At the r2SCAN + SOC level, Al2CrO5 (space group Cmcm, orthorhombic) shows a MAE density of 0.067 MJ/m³ and an anisotropy energy E_ani of 0.033 meV per magnetic atom.

According to r2SCAN + SOC, Ba2CrHfO6 (space group I4/mmm, tetragonal) has a MAE density of -0.31 MJ/m³ and an anisotropy energy E_ani of -0.26 meV per magnetic atom.